DFT results

r²SCAN+rVV10 run on fluorinated monoclinic HfO2(001), with 7.6 bridging F per nm², surface Hf atom (bonded to 4 O and 2 F, and to N of the adsorbate; 0.9 Å below the adsorbate-free surface's top heavy atom) beside reacted trisilylamine (split into H6NSi2 (on Hf) and SiH3 (on O)), coverage 0.95 per nm² (remark: one of several forms of this termination; the surface is metastable, as it has a lower form; other products may be lower) finished: minimum Hf–O bond length = 2.04 Å, longest Hf–O bond length = 2.35 Å, minimum Hf–F bond length = 2.08 Å, longest Hf–F bond length = 2.12 Å, Hf–N(ads) bond length = 2.10 Å